formula  symmetry  case  functional  remark  surface energy per unit area [J m⁻²]
SrZn2AlSi (100)  No. 107  d_slab = 6.4 Å  SG4  doubtful: it includes the strain energy of another functional's geometry  1.09
Au2Ga5 (001)  No. 15  d_slab = 4.9 Å  r²SCAN  -  0.55
Ti5VRh6 (010)  No. 71  d_slab = 10.3 Å  r²SCAN  -  2.44
MgCdSSe (110)  No. 123  d_slab = 10.9 Å  PET-OMAD-S (machine-learned potential)  -  0.26
Ba2Pd6GaAs (11-20)  No. 166  d_slab = 9.9 Å  vdW-DF3-opt2  doubtful: it includes the strain energy of another functional's geometry  1.06
Hf2ZrCoCu2Al3 (010)  No. 38  d_slab = 11.1 Å  PET-OMat-S (machine-learned potential)  -  1.85
Pt3Au (110)  No. 47  d_slab = 11.4 Å  AM05  doubtful: it includes the strain energy of another functional's geometry  1.87
BaSrCdAs2 (100)  No. 36  d_slab = 9.0 Å  r2SCAN+D4  -  0.93
HfTaB4 (11-20)  No. 191  d_slab = 9.3 Å  r2SCAN+SOC  -  2.77
rock-salt scandium monoselenide (110)  -  d_slab = 9.5 Å  PET-MAD-S 1.6 (machine-learned potential)  -  0.94
RuWO5  Pmma  (110) surface, 4.0 Å film  HSE03+SOC  doubtful: it includes the strain energy of another functional's geometry  1.34
HfIn2 (010)  No. 65  d_slab = 20.2 Å  DFT-LDA  doubtful: it includes the strain energy of another functional's geometry  1.39
TmPtP (11-20)  No. 187  d_slab = 4.1 Å  r²SCAN  -  1.30
Co2SnGe  P21/c  (001) surface, 13.4 Å film  r²SCAN  -  2.09
MgCd4S3Se2  R3m  (11-20) surface, 6.3 Å film  PET-MAD-S 1.6 (machine-learned potential)  -  0.48
Sr2Cu (010)  No. 12  d_slab = 4.3 Å  SevenNet-l3i5 (machine-learned potential)  -  0.36
VCo2Ga3 (110)  No. 123  d_slab = 5.9 Å  GGA-PBEsol  doubtful  1.81
Rb2ZrCl4Br2  C2/m  (010) surface, 3.6 Å film  rev-vdW-DF2  doubtful: it includes the strain energy of another functional's geometry  0.16
Zr2PdGe2 (100)  No. 127  d_slab = 6.6 Å  HSE  doubtful: it includes the strain energy of another functional's geometry  1.87
Rh4CoAl5  P4/mmm  (110) surface, 8.3 Å film  HISS  doubtful: it includes the strain energy of another functional's geometry  2.20
Ni6In2N (111)  No. 225  d_slab = 17.3 Å  GGA-PBEsol  -  1.42
L12 YbTl3 (111)  -  d_slab = 10.9 Å  HSE  doubtful: it includes the strain energy of another functional's geometry  0.44
PtSeTe  P21/m  (010) surface, 9.8 Å film  HSE  doubtful: it includes the strain energy of another functional's geometry  0.89
HgAs2 (10-11)  No. 164  d_slab = 13.9 Å  DFT-LDA  doubtful: it includes the strain energy of another functional's geometry  0.69